First-principles data

Pm-3m LaZn(110) on P2/c InTaO4(110) | r2SCAN+rVV10 with HSE06 band edges (remark: this method failed a lab check: a barrier's change between two metals on one substrate) | electron barrier: 0.96 eV | hole barrier: 4.40 eV